Computed values

## MgIn₂Se₄ (magnesium indium selenide) in I-42m, +1.6% biaxial strain in the (110) plane
WC results
remark: without LO-TO splitting
highest phonon wavenumber at q = 0 (without LO–TO splitting): 277 cm^-1

## CdSiN2 in I-42d
SCAN+rVV10 results
average volume per atom: 11.7 Å³/atom

## CmPt₂ in Fd-3m
PBEsol results
average volume per atom: 18.5 Å³/atom

## Ga₂ZnSiAs₄ in I-42m, -1% biaxial strain in the (100) plane
HSE06 results
average volume per atom: 22.0 Å³/atom